Computed values

Within DFT (PBEsol), a neutral Ti vacancy (site 1 of 2) in BaSrTi2O6 (space group R3m) (40-atom cell, from the pure elements) is found to have a formation energy of 14.99 eV. Within PBE+D3(BJ), a neutral Se-on-W antisite in MoWSe4 (space group P-6m2) (24-atom simulation cell, with respect to the elemental phases) is found to have a formation energy of 4.83 eV. Within r2SCAN meta-GGA, a neutral Al-on-As antisite (next to 1 Al and 3 Ga) in Al5GaN3As3 (space group P3m1) (48-atom simulation cell, with respect to the elemental phases) is found to have a formation energy of 1.81 eV. Within DFT (PBEsol), a neutral C vacancy (next to 3 Si and 1 Sn) in SnSiC2 (space group P3m1) (36-atom simulation cell, with respect to the elemental phases) is found to have a formation energy of 2.72 eV. Within DFT (PBEsol), a neutral Ag vacancy in Ag2BaO2 (space group I4_1/amd) (30-atom simulation cell, with respect to the elemental phases) is found to have a formation energy of 1.08 eV. Within DFT (PBE), a neutral P vacancy (next to 3 Al and 1 Ga) in AlGaP2 (space group P3m1) (32-atom cell, from the pure elements) (remark: doubtful) is found to have a formation energy of 3.85 eV. Within DFT (PBEsol), a neutral Pt vacancy in PtHfSi (space group F-43m) (24-atom simulation cell, with respect to the elemental phases) (remark: doubtful: it includes the strain energy of another functional's geometry) is found to have a formation energy of 3.41 eV. Within PW91, a neutral C-on-Si antisite in TiSi2C3 (space group I-4m2) (54-atom cell, from the pure elements) (remark: doubtful: it includes the strain energy of another functional's geometry) is found to have a formation energy of 4.00 eV.